{"formula": "Sn2Pb2CaSr3O12", "sg": "P1", "xc": "DFT-HSE06", "computed energy band gap [eV]": 2.49}
{"formula": "yavapaiite-type HfBaP2O8", "case": "-1.5% [001] uniaxial strain", "xc": "DFT-r2SCAN", "ΔE vs. the undeformed cell [meV/atom]": 1.001, "stress along the uniaxial loading direction (positive for tension) [GPa]": -1.417}
{"formula": "Al4N3Sb", "sg": "Cm", "xc": "DFT-r2SCAN", "computed energy band gap [eV]": 0.00}
{"formula": "GaAlPBi", "sg": "P-4m2", "xc": "DFT-PBEsol", "E_form [eV per atom]": -0.09}
{"formula": "SnAu2BaO2Se2", "sg": "C2", "xc": "BEEF-vdW", "average volume per atom [Å3/atom]": 28.1}
{"formula": "PbSiCSn", "sg": "R3m", "xc": "DFT (LDA)", "lowest q = 0 optical phonon frequency ν_opt (minus sign if imaginary) [cm-1]": 22.08}
{"formula": "Ag2ScSi2", "sg": "I4/mmm", "case": "in the EuAg2Si2 lattice", "xc": "PBEsol+U", "electronic DOS in a window of about ±0.2 eV centered on the Fermi energy [states/eV per atom]": 0.313}
{"formula": "InGa3Al4N8", "sg": "P3m1", "xc": "DFT-r2SCAN", "lowest q = 0 optical phonon frequency ν_opt (minus sign if imaginary) [cm-1]": 59.24, "average lattice thermal conductivity at 300 K [W/(m K)]": 98.38, "phonon thermal conductivity perpendicular to the c-axis at 300 K [W/(m K)]": 126.6, "c-axis lattice thermal conductivity at 300 K [W/(m K)]": 41.99, "average κ_L at 300 K (isotopically pure) [W/(m K)]": 102.8}
{"formula": "SnS2", "sg": "Pbca", "xc": "DFT-PBEsol", "computed minimum direct energy gap [eV]": 0.291, "expt.": "SnS2 (CdI2 type (C6), P-3m1): smallest direct gap = 2.88 eV (direct transition, optical absorption)"}
{"formula": "Lu2B3C", "sg": "Imm2", "xc": "DFT-HSE06", "electronic DOS in a window of about ±0.2 eV centered on the Fermi energy [states/eV per atom]": 0.176}
{"formula": "Cu2Ge4Sb5As", "sg": "Cm", "xc": "DFT-PBEsol", "lowest q = 0 optical phonon frequency ν_opt (minus sign if imaginary) [cm-1]": 40.44}
{"formula": "Ir10ReMn", "sg": "C2/m", "xc": "optPBE-vdW", "magnetic moment per atom [μB/atom]": 0.18}
{"formula": "GaInMgO4", "sg": "R3m", "xc": "WC", "computed energy band gap [eV]": 2.02}
{"formula": "Mg2Al2O5", "sg": "Ima2", "xc": "r2SCAN+D3(BJ)", "lowest q = 0 optical phonon frequency ν_opt (minus sign if imaginary) [cm-1]": -208.7, "average ε_∞": 2.990, "isotropically averaged refractive index n(λ → ∞)": 1.729}
{"formula": "NiMnO2", "sg": "Cmmm", "case": "P = 4 GPa", "xc": "DFT-PBEsol", "electronic DOS in a window of about ±0.2 eV centered on the Fermi energy [states/eV per atom]": 0.677, "electron spin polarization in an energy window around E_F [%]": 12.44, "maximum site-projected spin moment [Bohr magnetons]": 3.776}
{"formula": "HgK2Br2Cl2", "sg": "C2/m", "xc": "DFT-r2SCAN", "remark": "doubtful", "hole effective mass (harmonic mean over directions) [m0]": 1.448}